With HISS, we obtain for the (100) surface of Al2SSe2 in Imm2 (11.4 Å film) an ionization potential of 7.38 eV.